Task: estimate the MACE-MPA-0+D3(BJ) (machine-learned potential) result for PbSnO3 (Cmcm).
Answer: lowest ω_opt(Γ) (< 0 if imaginary) 48.88 cm-1

In experiments on unstrained BaTiO3 (tetragonal, P4mm), the smallest direct gap is 3.05 eV (single crystal, 298 K, from k^2 extrapolation, optical absorption edge).
Task: estimate the GLLB-SC result for rhombohedral BTO (+2% isotropic strain within the (0001) plane).
Answer: calculated min. direct gap 5.111 eV

As measured, unstrained Nb2O5 (amorphous) has a band gap of 3.4 eV.
Task: estimate the GGA-PBEsol result for niobium(V) oxide (Pmmn) (uniaxial [001] strain of +1%).
Answer: calculated band gap E_g 2.29 eV

Task: estimate the GGA-PBE result for PtSn4 (Ccce).
Answer: electronic DOS in a window of about ±0.2 eV centered on the Fermi energy 0.304 states/eV per atom

Q: What does PET-OMAD-S (machine-learned potential) give for In3Lu2Zn3 (Pmm2)?
A: The compression modulus is 67 GPa.

Q: What does GGA-PBEsol give for GaBPAs (P3m1) (-2.4% biaxial strain in the (0001) plane, other dimensions held)?
A: The electronic DOS in a window of about ±0.2 eV centered on the Fermi energy is 0.168 states/eV per atom, the mean Fermi velocity ⟨v_F⟩ is 4.218 10⁵ m/s, the ΔE vs. the undeformed cell is 14.12 meV per atom and the mean in-plane normal stress in the tension-positive convention is -5.842 GPa.

Task: estimate the PET-OMat-S (machine-learned potential) result for Co2Ni5Pt (P4/mmm).
Answer: arithmetic mean of the Voigt and Reuss shear moduli 94.61 GPa, Young's modulus (Voigt–Reuss–Hill average) 242.6 GPa, second-order elastic constant C11 268.7 GPa, second-order elastic constant C12 142.9 GPa, second-order elastic constant C13 147.0 GPa and second-order elastic constant C33 257.3 GPa

Task: estimate the GGA-PBEsol result for GeSnSSe (R3m) (+1% biaxial strain in the (0001) plane) (remark: doubtful: the gap is so narrow that the bands may be crossed or inverted).
Answer: calculated min. direct gap 0.150 eV

Task: estimate the SCAN result for CRu3Zr (Pm-3m).
Answer: average volume per atom 13.3 Å^3/atom

Task: estimate the PBE+D3(BJ) result for Ga2SSe (P21/m).
Answer: avg. NN distance at the Ga site (4 neighbors) 2.441 Å

Q: What does WC give for tantalum monocarbide (F-43m)?
A: The calculated band gap E_g is 0.00 eV.

Task: estimate the GGA-PBE result for T′-La438 (-1% isotropic strain within the (100) plane) (remark: doubtful).
Answer: electronic DOS in a window of about ±0.4 eV centered on the Fermi energy 0.243 states/eV per atom, spin polarisation near the Fermi level -36.31 % and largest atomic spin magnetic moment 0.604 μ_B

Task: estimate the PBE0 result for CdPbS2 (P3m1) (pressure: 1.5 GPa).
Answer: calculated min. direct gap 3.168 eV

Task: estimate the GGA-PBEsol result for Co7Mo3Ti3 (R3m) (-1.5% isotropic strain within the (11-20) plane) (remark: doubtful).
Answer: ΔE vs. the undeformed cell 8.792 meV per atom

Task: estimate the GGA-PBEsol result for cubic PbTiO3 (Pm-3m).
Answer: orientationally averaged effective hole mass (harmonic average) 0.414 m_e

Q: What does GGA-PBEsol give for AsCd2Cl (R3m) (under biaxial strain of +2.4% in the (0001) plane, other dimensions fixed)?
A: The lowest ω_opt(Γ) (< 0 if imaginary) is 21.50 cm-1.